(010) VWAsP surface in Pmn21, 5.7 Å slab by LDA => N(E) within ~0.2 eV of E_F 0.873 states/eV per atom
In3Al2AsSb4 in C2 by GGA-PBEsol => lowest q = 0 optical phonon frequency ν_opt (minus sign if imaginary) 51.70 cm^-1
WMoSSe3 in P21/m by HSE06+D3 => volume 19.6 Å³/atom
ScAgZrS4 in Imma, neutral silver vacancy, 28-site supercell, all Δμ = 0 relative to the elemental phases by GGA-PBEsol => E_form 1.06 eV